cubic RuTeSe (#198) | r2SCAN | shear modulus of elasticity 90 GPa | elastic modulus 221 GPa
triclinic iron gallium oxide Fe$_{9}$Ga$_{2}$O$_{12}$ (#2) | r²SCAN+U | shear modulus of elasticity 71 GPa | elastic modulus 187 GPa